First-principles data

| crystal | functional | Si 2p shift of the right atom [eV] |
|---|---|---|
| +1%-strained HO–Si(O)(O)–O–Si–Cl dimer structure | r2SCAN ΔSCF with a full core hole | 1.73 |